DFT results

1. HfPdSe4 (space group P2/m), +3% biaxial strain in the (100) plane: rev-vdW-DF2 longest Pd–X distance (X = first-shell neighbor) 2.624 Å, strain perpendicular to the (100) plane -3.457 %
2. ordered PdGe0.5Si0.5 (space group P21/m), biaxial ε∥ = -1.2%, (001) plane: DFT-PBEsol longest Pd–X distance (X = first-shell neighbor) 3.043 Å, strain perpendicular to the (001) plane 1.351 %
3. Ni2Pd3Co (space group C2/m), -3% axial strain in the [001] direction: DFT (LDA) longest Pd–X distance (X = first-shell neighbor) 2.669 Å, mean transverse normal strain 1.050 %
4. ordered PdIn0.5Al1.5 (space group Fmm2): DFT-PBEsol longest Pd–X distance (X = first-shell neighbor) 2.764 Å
5. PdPtGeSi (space group Pmn21), +1% axial strain in the [001] direction: DFT-PBEsol longest Pd–X distance (X = first-shell neighbor) 3.062 Å, mean transverse normal strain -0.359 %
6. ZnPdPtCo (space group Pmm2), biaxial ε∥ = -1%, (100) plane: DFT-PBE longest Pd–X distance (X = first-shell neighbor) 2.811 Å, strain perpendicular to the (100) plane 0.857 %
7. PtPdZrHfSi2 (space group Pmc21), biaxial ε∥ = +0.8%, (010) plane: DFT-PBEsol longest Pd–X distance (X = first-shell neighbor) 3.089 Å, strain perpendicular to the (010) plane -0.553 %
8. PdPt3 (space group Cmmm), +1% axial strain in the [100] direction: DFT-PBEsol longest Pd–X distance (X = first-shell neighbor) 2.797 Å, mean transverse normal strain -0.388 %
9. ordered Pd2Ge0.5Si0.5 (space group Pmmn), at 6 GPa: DFT-r2SCAN longest Pd–X distance (X = first-shell neighbor) 2.866 Å, volumetric change -3.252 %
10. PdCuAuSn (space group Pmm2): DFT-r2SCAN longest Pd–X distance (X = first-shell neighbor) 2.996 Å
11. Pt5Pd3Si8 (space group Pm), at 3 GPa: DFT-PBEsol longest Pd–X distance (X = first-shell neighbor) 2.875 Å, volumetric change -1.540 %
12. Pd5Pt3 (space group Cmm2), biaxial ε∥ = -1%, (001) plane: DFT-PBEsol longest Pd–X distance (X = first-shell neighbor) 2.793 Å, strain perpendicular to the (001) plane 1.278 %
13. PdNiSi2 (space group P21/m), +0.5% biaxial strain in the (001) plane: DFT-PBEsol longest Pd–X distance (X = first-shell neighbor) 2.827 Å, strain perpendicular to the (001) plane -0.611 %
14. NiPdPtFe (space group Pmmm), biaxial ε∥ = +1%, (001) plane: DFT-PBE longest Pd–X distance (X = first-shell neighbor) 2.725 Å, strain perpendicular to the (001) plane -1.125 %
15. In4AuNi6Pd (space group Pmm2), biaxial ε∥ = +1.6%, (001) plane: DFT-PBE longest Pd–X distance (X = first-shell neighbor) 2.638 Å, strain perpendicular to the (001) plane -1.406 %
16. Rb4Pd3Ni3S8 (space group C2), -1% biaxial strain in the (001) plane: DFT-r2SCAN longest Pd–X distance (X = first-shell neighbor) 2.366 Å, strain perpendicular to the (001) plane 0.805 %
17. Pt3Pd3GeSi2 (space group Amm2), +1.2% biaxial strain in the (001) plane: DFT-PBEsol longest Pd–X distance (X = first-shell neighbor) 2.842 Å, strain perpendicular to the (001) plane -1.853 %
18. Bi2Sn6AuPd (space group P2), biaxial ε∥ = +1.2%, (100) plane: DFT-PBEsol longest Pd–X distance (X = first-shell neighbor) 2.879 Å, strain perpendicular to the (100) plane -1.243 %
19. MnCoPd3Pt3 (space group Pmm2): DFT-PBE longest Pd–X distance (X = first-shell neighbor) 2.787 Å
20. PdRuGe2 (space group P21), biaxial ε∥ = +2.4%, (001) plane: DFT-PBE longest Pd–X distance (X = first-shell neighbor) 3.124 Å, strain perpendicular to the (001) plane -2.705 %
21. Pd3Rb2Se4 (space group Fddd): DFT-r2SCAN longest Pd–X distance (X = first-shell neighbor) 2.478 Å
22. Ni3PdGe2Si2 (space group Pm), biaxial ε∥ = +1.5%, (010) plane: DFT-PBE longest Pd–X distance (X = first-shell neighbor) 2.966 Å, strain perpendicular to the (010) plane -2.383 %
23. Pt3PdSi2 (space group Amm2), -1% biaxial strain in the (010) plane: DFT-PBEsol longest Pd–X distance (X = first-shell neighbor) 2.856 Å, strain perpendicular to the (010) plane 1.433 %
24. palladium diphosphide (space group C2/c), biaxial ε∥ = +1.5%, (001) plane: DFT-PBEsol longest Pd–X distance (X = first-shell neighbor) 2.348 Å, strain perpendicular to the (001) plane -1.441 %
25. NiPd2PtGe4 (space group Pm), biaxial ε∥ = +1%, (001) plane: DFT-PBE longest Pd–X distance (X = first-shell neighbor) 3.004 Å, strain perpendicular to the (001) plane -1.125 %
26. Fe3Co4PtPd4 (space group Pmm2), -0.75% biaxial strain in the (010) plane: DFT-PBEsol longest Pd–X distance (X = first-shell neighbor) 2.639 Å, strain perpendicular to the (010) plane 0.865 %
27. Ni3PdGeSi3 (space group Pm), at 12 GPa: DFT-PBE longest Pd–X distance (X = first-shell neighbor) 2.753 Å, volumetric change -6.509 %
28. PdSeS (space group Pca21): rVV10 longest Pd–X distance (X = first-shell neighbor) 2.501 Å
29. MnP-type palladium monogermanide, biaxial ε∥ = -2%, (010) plane: DFT-PBEsol longest Pd–X distance (X = first-shell neighbor) 2.933 Å, strain perpendicular to the (010) plane 2.934 %
30. MnFe2PdNi2 (space group Cm), +1.2% biaxial strain in the (001) plane: DFT-PBEsol longest Pd–X distance (X = first-shell neighbor) 2.620 Å, strain perpendicular to the (001) plane -1.279 %